H interstitial in an amorphous In-Zn mixed oxide (In:Zn = 2:1 by moles of metal), 168-atom sample no. 7, Fermi level at the conduction band minimum, against ½H2; DD-PBE0 (remark: a learned potential made the glass; not checked against measurements); formation energy of the energetically most favourable site, charge +1 -1.10 eV; E_form at the most stable site (q = -1, hydride only for q = -1) 0.62 eV
H_i in a-In-Ga-Zn-O (In:Ga:Zn = 2:1:1), 171-atom sample no. 8, Fermi level at the conduction band minimum, against ½H2; HISS (remark: a learned potential made the glass; not checked against measurements; includes a lasting rearrangement of the glass); energy of formation at the most favourable site as a hydroxyl group with two neighbouring trapped electrons (charge -1) -0.28 eV